DFT results

[optB88-vdW//rev-vdW-DF2] the reaction CH2C(CH)O* → CHC(CH)O* + H* on Ru(10-15) (remark: not checked against measurements): ΔE_rxn (species adsorbed separately) = -0.01 eV
[RPBE//rev-vdW-DF2] the reaction MoO3* → MoO2* + O* on Mo(110) (remark: this method puts whole depositions too far uphill): ΔE_rxn (species adsorbed separately) = -0.70 eV